First-principles data

r2SCAN meta-GGA predicts that monoclinic Hf5TiC6 in No. 12 has a density of 11.55 g/cm³, an energy above competing phases of 29 meV/atom, a cohesive energy of 7.89 eV/atom and a states at Fermi level of 0.12 per eV per atom.

r2SCAN meta-GGA gives rhombohedral SrY2Al2Ge2Te3 in No. 160 a density of 4.82 g/cm³, an energy above competing phases of 87 meV/atom, a cohesive energy of 4.23 eV/atom and a states at Fermi level of 0.05 per eV per atom.

r2SCAN meta-GGA predicts that Zr5Sn4 in P63/mcm has a density of 7.69 g/cm³, an energy above competing phases of -38 meV/atom, a cohesive energy of 5.26 eV/atom and a states at Fermi level of 0.48 per eV per atom.

r2SCAN+rVV10 predicts that trigonal SnSbTe2I in No. 150 has a density of 5.73 g/cm³, an energy above competing phases of 23 meV/atom and a cohesive energy of 2.80 eV/atom.

r2SCAN meta-GGA predicts that K2GaAlO4 in C2 has a density of 2.78 g/cm³, an energy above competing phases of 181 meV/atom and a cohesive energy of 4.67 eV/atom.

r2SCAN meta-GGA gives Sr7BeTa32O88 in P1 a density of 7.74 g/cm³, an energy above competing phases of 15 meV/atom and a cohesive energy of 7.26 eV/atom.

r2SCANh predicts that triclinic Rb31BaAcTi7O32 in No. 1 has a density of 4.08 g/cm³ and an energy above competing phases of 16 meV/atom.

r2SCAN meta-GGA predicts that MAX-phase Zr2GaC has a density of 6.45 g/cm³, an energy above competing phases of 38 meV/atom, a cohesive energy of 6.29 eV/atom and a states at Fermi level of 0.30 per eV per atom.

r2SCAN+rVV10 predicts that rhombohedral CdS in No. 148 has a density of 4.20 g/cm³, an energy above competing phases of 108 meV/atom and a cohesive energy of 2.88 eV/atom. In the lab, CdS (greenockite, P63mc) shows a density of 4.9 g/cm³ (298 K, specific gravity). In the lab, CdS (phase not stated) shows a cohesive energy of 2.78 eV per atom (atomization energy per formula unit).

r2SCAN+rVV10 predicts that cubic Na2HgTe in No. 225 has a density of 5.81 g/cm³, an energy above competing phases of 69 meV/atom and a cohesive energy of 2.14 eV/atom.

r2SCAN+rVV10 gives hexagonal Y5Ge3 in No. 193 a density of 5.52 g/cm³, an energy above competing phases of -45 meV/atom, a cohesive energy of 5.19 eV/atom and a states at Fermi level of 0.49 per eV per atom. In the lab, Y5Ge3 (P63/mcm) shows a density of 5.4 g/cm³ (hexagonal).

r2SCAN meta-GGA predicts that tetragonal Li3Mg2Be2Al3S10 in No. 122 has a density of 2.13 g/cm³, an energy above competing phases of 29 meV/atom and a cohesive energy of 4.24 eV/atom.